DFT results

[ωB97X-D3(BJ)] gaseous Ti(OMe)4(AsH3)⁻, doublet, in loosely held pieces, anion of: (arsine)tetramethoxotitanium: Hirshfeld charge on Ti = 0.48 e, Hirshfeld spin population on the Ti atom = 0.89
[ωB97X-D3(BJ)] gaseous Ti(OMe)4(SMe2)⁻, doublet, anion of: (dimethyl sulfide)tetramethoxotitanium: Hirshfeld charge on Ti = 0.40 e, min. Hirshfeld charge, single OCH3 ligand = -0.38 e, most positive Hirshfeld fragment charge of a methoxo (OCH₃) ligand = -0.37 e, net Hirshfeld charge on the coordinated SMe₂ = 0.08 e, Hirshfeld spin population on the Ti atom = 0.89, min Hirshfeld ρ_spin(OMe) over individual ligands = 0.01